* ZnO (F-43m), -3% uniaxial strain along [111]: MACE-MPA-0+D3(BJ) (machine-learned potential) strain energy per atom 5.835 meV/atom, applied uniaxial stress (σ > 0 for tension) -4.959 GPa
* hexagonal diamond Si (P63/mmc), +2.4% uniaxial strain along [11-20], other dimensions held: GFN1-xTB (tight binding) strain energy per atom 5.661 meV/atom, applied uniaxial stress (σ > 0 for tension) 3.326 GPa
* trigonal ordered In$_{0.5}$Al$_{0.5}$P (#156), +0.8% biaxial strain in the (0001) plane: MACE-MPA-0 (machine-learned potential) strain energy per atom 1.602 meV/atom, direction-averaged in-plane stress σ$_{ip}$ (positive for tension) 1.346 GPa
* delafossite AgInO2 (R-3m), +1% biaxial strain in the (0001) plane, other dimensions held: SCAN strain energy per atom 1.392 meV/atom, direction-averaged in-plane stress σ$_{ip}$ (positive for tension) 2.508 GPa